The point defect B_In in bixbyite In2O3 (C2-symmetric In site, charge +2, B relaxed off the site, no free-carrier scattering, 1e20 defects/cm³) was studied in HSE06 (partly with r2SCAN force constants) + T-matrix and Boltzmann transport (remark: the same calculation in r2SCAN missed its lab check on dopants that give free carriers), where its lattice thermal conductivity κL at 300 K in the mass-only approximation for defect scattering equals 12.2 W/(m K).

Within r2SCAN+rVV10, an unsupported (10-10) nanosheet of 6 cation layers taken from the wurtzite polymorph of ZnO (P6_3mc) (2×1 cell, bare, doped with 1 Ga for Zn and 1 N for O per 34 Å² cell, dopants in the outermost cation layer) (remark: not checked against measurements) is found to have a solution energy (taking up β-Ga2O3 and NH3 and giving off wurtzite ZnO and H2O) of 0.826 eV per Ga and a dopant-induced shift in the vacuum-level step ΔE_vac (dopant side minus far side) of -0.33 eV.

a bilayer of WSiGeN4 (N-Si-N-W-N-Ge-N from the bottom) in AbBcBbA CbBaBbC stacking (sites lettered from the bottom, anions in capitals) was studied in optB86b-vdW (remark: not checked against measurements), where its VBM energy with the top-side vacuum level set to zero equals -5.677 eV and its conduction band edge Ec relative to the vacuum level on the upper side equals -4.475 eV.

interstitial H near the interface of Al2O3 on In-terminated InAs(001) (7.1 Å into the InAs from interface 1, the upper cation-terminated (001) face of InAs against Al2O3, bonded to 1 As at charge +1, bonded to 1 In at charge -1) was studied in HISS (remark: one site in one model; one charge is only metastable; its depth differs with its charge; the same calculation in HSE06 missed its lab check), where its thermodynamic charge transition level ε(+1/-1) referenced to the InAs valence band maximum equals 1.09 eV and its thermodynamic charge transition level ε(0/-1) referenced to the InAs valence band maximum equals 0.61 eV.

Within HSE06 on r2SCAN geometries, a Zn atom (bonded to 4 O; 2.45 Å from the defect) at interstitial H (charge +1; as a hydroxyl; nearest metals Zn at 2.4 Å, Zn at 2.4 Å, In at 2.6 Å, Ga at 2.7 Å and In at 2.9 Å) in amorphous indium gallium zinc oxide with an atomic ratio of In:Ga:Zn = 5:1:6 (remark: such values missed their lab check; a learned potential made the glass) is found to have a ⁶⁷Zn NQCC (C_Q) of -15.5 MHz.

Within ωB97X-D3(BJ), the gas-phase addition Mo((CH3)3CN)2Cl2 + CH3OH → Mo((CH3)3CNH)((CH3)3CN)(CH3O)Cl2 is found to have a q(Mo) (Hirshfeld, reactant 1) of 0.70 e, a length of the hydrogen–oxygen bond that reacts in the second reactant of 0.96 Å and a Mayer's bond order for the reacting hydrogen-oxygen bond in the second-listed reactant of 0.98.

The ligand transfer F* + GeCl4 → Cl* + GeFCl3, which hands Cl to a top Mg atom (originally bonded to 5 F) on MgF2 (110) surface (1.58 nm² cell) was studied in rev-vdW-DF2//r2SCAN+rVV10 (remark: not checked against measurements), where its adsorption energy before reaction (negative if bound) equals -0.60 eV.

cyclo[CH(SiI)CHCHCHCH] adsorbed on Si-terminated C49-TiSi2(021) (axes a < c < b) was studied in rev-vdW-DF2 (remark: some starts fell apart, so it may be short-lived), where its minimum Si-Si bond length between adsorbate and surface equals 2.34 Å, its shortest adsorbate-to-substrate Si–Ti bond distance equals 2.86 Å, its shortest adsorbate-to-substrate C–Si bond distance equals 1.98 Å, its I-Si bond length of the adsorbed species equals 2.52 Å, its Si-C bond length of the adsorbed species equals 1.93 Å and its maximum C–C bond distance in the adsorbate equals 1.55 Å.

Within PBE0-D3(BJ)//ωB97X-D3(BJ), gaseous Cu(OH)(iPr-amd)⁺ (triplet, cation of: (N,N'-diisopropylacetamidinato)(hydroxo)copper) (remark: the singlet is spin-contaminated, so the true gap is probably about twice this) is found to have a singlet–triplet electronic energy gap (ES − ET) of 0.09 eV.

Within LAK on r2SCAN geometries, an O atom (bonded to 3 In and 1 Zn; to 3 In without the defect; 3.35 Å from the defect) at interstitial H (charge -1; as a hydroxyl; nearest metals Zn at 2.5 Å, Zn at 2.6 Å, Ga at 2.7 Å, In at 2.9 Å and Zn at 3.0 Å) in amorphous indium gallium zinc oxide with an atomic ratio of In:Ga:Zn = 1:1:2 (remark: such values missed their lab check; a learned potential made the glass; metals trap two of the electrons, and in HSE06 such forms are almost never as stable as charge +1; includes a lasting rearrangement of the glass) is found to have a ¹⁷O quadrupole coupling constant (C_Q) of 1.88 MHz.

Within r2SCAN meta-GGA, Si_Hf-F_O in o-HfO2 (Pca21) (charge +1, at a 3-fold site of O, C1 symmetry, atom: the defect's Si, with 4 O and 1 Hf as neighbours) is found to have a largest eigenvalue of the on-site force-constant matrix (all other atoms held fixed) of 53.4 eV/Å², an on-site force constant along the intermediate principal axis (all other atoms fixed) of 43.6 eV/Å² and an on-site force constant along the softest direction (all other atoms fixed) of 27.7 eV/Å².

Within HSE06 on r2SCAN geometries, an In atom (bonded to 6 O; 3.80 Å from the defect) at interstitial H (charge -1; as a hydroxyl; nearest metals In at 2.1 Å, In at 2.4 Å, In at 2.4 Å, In at 2.7 Å and In at 2.8 Å) in a-In-Ga-O (cation ratio In:Ga = 2:1) (remark: such values missed their lab check, which had only other elements; a learned potential made the glass; the structure isn't a minimum in HSE06; it may ionize in a larger cell; metals trap two of the electrons, and in HSE06 such forms are almost never as stable as charge +1) is found to have a nuclear quadrupole interaction constant C_Q(¹¹⁵In) of 366 MHz.